DFT results

AlCa6Sb2 (P-62m) | r²SCAN+rVV10 | average Bader volume of Ca: 17.4 Å³ | average Bader volume of Al: 62.2 Å³ | average Bader volume of Sb: 57.4 Å³
CoHfMoTi (F-43m) | r2SCAN | Co-projected spin moment magnitude from a calculation with spin-orbit coupling: 0.85 Bohr magnetons
PbIn2Br4 (C2/m) | r²SCAN+rVV10 | average Bader volume of Pb: 25.2 Å³ | average Bader volume of In: 29.0 Å³ | average Bader volume of Br: 36.6 Å³
Ir3K4RhS8 (R-3m) | r²SCAN with spin–orbit coupling | r2SCAN-calculated gap including spin-orbit effects: 1.14 eV
GaRu2Ti (P4/mmm) | r2SCAN | gallium 4p occupation number per atom: 2.3 | occupied Ga 4p band centre relative to EF: -3.40 eV
C6H12Ga4O18P6 (P-1) | r²SCAN+rVV10 | ΔE_hull: 9 meV per atom | energy of cohesion: 4.90 eV atom⁻¹ | ρ_calc: 2.83 g/cm³
Fe2HfO8Pa (I-4m2) | HSE06 | theoretical band gap: 0.0 eV
Al3HfPdRh2Zr2 (Amm2) | r2SCAN | plasma frequency: 3.49 eV | √⟨v_F²⟩: 4.17 ×10⁵ m/s | ρ·λ: 18.3 ×10⁻¹⁶ Ω m² | minimum plasma frequency: 2.06 eV | largest principal value of ωp: 5.28 eV | ρλ product along the best axis: 8.70 ×10⁻¹⁶ Ω m²